Computed values

Q: What does DFT (PBEsol) give for Al self-diffusion along the coincidence interface of Al(111) with N-terminated TiN(111) (13:12 heterointerface supercell, azimuthal angle 16.1°, misfit strain of -1.7% and -1.7% accommodated in TiN) (remark: the same calculation in r2SCAN missed its lab check; an idealized interface; may depend on the cell's width; the clean interface may be only metastable)?
A: The E_m^SIA along [-101] for Al is 0.14 eV and the E_m^SIA along [1-21] for Al is 0.14 eV.

Q: What does DFT (r2SCAN) give for Al self-diffusion along the Σ19 (331)[1-10] symmetric tilt grain boundary in fcc Al (remark: this method missed its lab check; may depend on the cell's width)?
A: The E_m^SIA along [11-6] for Al is 0.68 eV.